| compound | system | theory | remark | result |
|---|---|---|---|---|
| free-standing ZrO2 slab (parent phase: polar orthorhombic Pca21, orientation: (101), cation layers: 8) | polar axis ∥ c, 1 × (O → N at the P+ surface, O → F at the P− surface)/37 Å² | r2SCAN+rVV10 | not checked against measurements | avg. bond length (cation layer no. 1 from the +P surface) 2.084 Å; avg. bond length (cation layer no. 2 from the +P surface) 2.144 Å; avg. bond length (cation layer no. 3 from the +P surface) 2.152 Å; avg. bond length (cation layer no. 4 from the +P surface) 2.144 Å; avg. bond length (cation layer no. 5 from the +P surface) 2.143 Å; avg. bond length (cation layer no. 6 from the +P surface) 2.146 Å |
| free-standing α-Al2O3 in the corundum structure (R-3c, (01-12) slab, thickness = 8 cation layers) | hkl relative to a 4.8 Å × 4.8 Å × 13.0 Å cell, unpassivated | r2SCAN+rVV10 | not checked against measurements | avg. bond length (cation layer no. 1 from the surface, top/bottom avg.) 1.852 Å; avg. bond length (cation layer no. 2 from the surface, top/bottom avg.) 1.910 Å; avg. bond length (cation layer no. 3 from the surface, top/bottom avg.) 1.891 Å; avg. bond length (cation layer no. 4 from the surface, top/bottom avg.) 1.899 Å |
| free-standing α-Ga2O3 in the corundum structure (R-3c, (0001) slab, thickness = 6 cation layers) | indexing cell 5.0 Å × 5.0 Å × 13.4 Å, H2O uptake of 1 per 22 Å² per side | r2SCAN+rVV10 | not checked against measurements | avg. bond length (cation layer no. 1 from the surface, top/bottom avg.) 1.910 Å; avg. bond length (cation layer no. 2 from the surface, top/bottom avg.) 1.982 Å; avg. bond length (cation layer no. 3 from the surface, top/bottom avg.) 1.983 Å |
| a free-standing (010) film of 6 cation layers cut from polar orthorhombic (Pca21) Hf0.5Zr0.5O2 | polar axis c, Hf and Zr in alternate planes, at -3% biaxial strain, bare | r2SCAN+rVV10 | not checked against measurements | avg. bond length (cation layer no. 1 from the surface, top/bottom avg.) 2.054 Å; avg. bond length (cation layer no. 2 from the surface, top/bottom avg.) 2.089 Å; avg. bond length (cation layer no. 3 from the surface, top/bottom avg.) 2.124 Å |
| freestanding HfO2 membrane with (010) faces and 2 cation layers, derived from the antipolar orthorhombic Pbca polymorph | hkl relative to a 10.0 Å × 5.2 Å × 5.0 Å cell, unpassivated | r2SCAN+rVV10 | not checked against measurements; the film left that phase as it relaxed, and what it became depends on the search | avg. bond length (cation layer no. 1 from the surface, top/bottom avg.) 2.049 Å |
| freestanding anatase-phase (I41/amd) TiO2 nanosheet with (112) faces and 6 cation layers | HCl coverage of 1 per 29 Å² on each side | r2SCAN+rVV10 | not checked against measurements | avg. bond length (cation layer no. 1 from the surface, top/bottom avg.) 1.937 Å; avg. bond length (cation layer no. 2 from the surface, top/bottom avg.) 1.940 Å; avg. bond length (cation layer no. 3 from the surface, top/bottom avg.) 1.945 Å |
| a free-standing (0001) film of 3 cation layers cut from wurtzite (P63mc) ZnO | 2×2 cell, with 2 × (OH⁻ added on the positive face and H⁺ added on the negative face) per 36 Å² cell | r2SCAN+rVV10 | not checked against measurements | avg. bond length (cation layer no. 1 from the +P surface) 2.029 Å; avg. bond length (cation layer no. 2 from the +P surface) 1.975 Å; avg. bond length (cation layer no. 3 from the +P surface) 1.957 Å |
| free-standing wz-GaN(11-20) (bulk space group P6_3mc, thickness of 11 cation layers) | before adsorption | r2SCAN+rVV10 | not checked against measurements | avg. bond length (cation layer no. 1 from the surface, top/bottom avg.) 1.869 Å; avg. bond length (cation layer no. 2 from the surface, top/bottom avg.) 1.945 Å; avg. bond length (cation layer no. 3 from the surface, top/bottom avg.) 1.954 Å; avg. bond length (cation layer no. 4 from the surface, top/bottom avg.) 1.947 Å; avg. bond length (cation layer no. 5 from the surface, top/bottom avg.) 1.948 Å; avg. bond length (cation layer no. 6 from the surface, top/bottom avg.) 1.948 Å |